Crystal & Symmetry & System & Functional & Remark & Result \\
\hline
Au2In2BiSb & P-4m2 & - & r2SCAN & - & volume 25.8 Å³/atom \\
CuGaW2O8 & C2/c & - & HSE06 & - & volume 10.9 Å³/atom \\
KIrTe2 & P-3m1 & - & SG4 & - & lowest optical phonon at the zone centre (negative if imaginary) 89.30 cm⁻¹ \\
Fe2Al3 & P-3m1 & - & PET-OMat-S (machine-learned potential) & not the ground state & volume 14.3 Å³/atom \\
Fr2AgYBr2Cl4 & I4/mmm & - & PET-MAD-S 1.6 (machine-learned potential) & - & volume 32.8 Å³/atom \\
Cd2Mg4S5Se & R3m & - & r2SCAN & - & calculated smallest direct gap 2.453 eV \\
KInO2 & P63/mmc & - & HSE06 & - & calculated band gap 3.73 eV \\
Sr2MgAlIn2 & Cm & +2.25% uniaxial strain along [010] & MS-PBEl & - & density of states within about 0.2 eV of the Fermi level 0.413 states/eV per atom; energy relative to the unstrained cell 3.043 meV/atom; uniaxial stress, positive in tension 1.270 GPa \\
YAgAs & P-6m2 & - & TM & - & density of states within about 0.2 eV of the Fermi level 0.543 states/eV per atom; mean Fermi velocity 4.538 10⁵ m/s \\
TaCu2Al & P4mm & - & PBEsol & - & resistivity times mean free path, ρλ (mean over directions) 11.40 10⁻¹⁶ Ω m²; resistivity times mean free path, ρλ (in the basal plane) 10.91 10⁻¹⁶ Ω m²; resistivity times mean free path, ρλ (along c) 12.54 10⁻¹⁶ Ω m²; Poisson's ratio (Hill average) 0.320; longitudinal speed of sound in a polycrystal 5.035 km/s; transverse speed of sound in a polycrystal 2.593 km/s \\
NaLi2AuI4 & I-42m & - & r²SCAN+SOC & - & formation energy -1.11 eV/atom \\
MgCdZn3Se5 & R3m & - & BLYP & - & hole mass (harmonic mean over directions) 0.330 m_e \\
CaZn2Al2 & P4/nmm & - & PBEsol & - & volume 18.9 Å³/atom \\
MgV2O6 & C2/m & at 4 GPa & HSE06 & - & calculated band gap 3.94 eV \\
CaIn2O4 & Cmcm & - & PET-OMAD-S (machine-learned potential) & without LO-TO splitting & highest zone-center phonon frequency 606 cm-1 \\
La2YScO6 & P1 & - & HSE06 & - & volume 15.6 Å³/atom \\
Ga3Al2BAs6 & P3m1 & +1.6% biaxial strain in the (0001) plane, other dimensions held & HSE06 & - & calculated smallest direct gap 0.578 eV; energy relative to the unstrained cell 6.367 meV/atom; mean in-plane stress, positive in tension 2.877 GPa \\
ZnAl2O4 spinel & Fd-3m & -3% biaxial strain in the (110) plane, other dimensions held & HSE06 & - & calculated smallest direct gap 6.378 eV \\
In4GaAs2Bi3 & R3m & - & HSE06 & - & calculated band gap 0.00 eV \\
RhIn2 & Fm-3m & - & PBEsol & - & density 8.887 g/cm³; mean distance to the nearest neighbour 2.723 Å; lattice constant a 6.287 Å; shortest distance from Rh to another atom 2.723 Å \\
Ba2Ga4TeSe7 & Pm & - & HSE06 & - & formation energy -1.22 eV/atom \\
Ba2MnZn2As2O2 & I4/mmm & - & r²SCAN+rVV10 & - & formation energy -1.59 eV/atom \\
V3Ir5 & Amm2 & - & PBEsol & - & elastic Debye temperature 444.9 K \\
MnP-type PtSi & - & +3% biaxial strain in the (100) plane, other dimensions held & r2SCAN & - & lowest optical phonon at the zone centre (negative if imaginary) -39.34 cm⁻¹ \\
MnCuZn6 & P4/mmm & -1% biaxial strain in the (001) plane & r²SCAN+rVV10 & - & volume 13.3 Å³/atom \\
MoWTi2Si2Ge6 & C2 & - & r²SCAN+SOC & - & density of states within about 0.4 eV of the Fermi level 0.380 states/eV per atom \\
HfGeO4 & I41/amd & - & MACE-MPA-0 (machine-learned potential) & - & elastic constant C44 74.17 GPa; highest zone-centre vibration of the computed cell 867.2 cm⁻¹; Poisson's ratio (Hill average) 0.329; longitudinal speed of sound in a polycrystal 6.399 km/s; transverse speed of sound in a polycrystal 3.232 km/s; elastic Debye temperature 473.1 K \\
InGa3P2Sb2 & P-4m2 & - & PET-OMat-S (machine-learned potential) & - & formation energy -0.19 eV/atom \\
CaIn3 & Pm-3m & - & PBEsol+D3(BJ) & - & formation energy -0.41 eV/atom \\
Hf2MnFeRu4 & I4/mmm & - & r2SCAN & - & net magnetic moment 0.95 μB/atom \\
Na2LiAgAu2C6 & C2 & - & PBEsol & - & static dielectric constant 6.5 \\
Au5Al & P-62m & - & HSE12s & - & density of states within about 0.2 eV of the Fermi level 0.245 states/eV per atom \\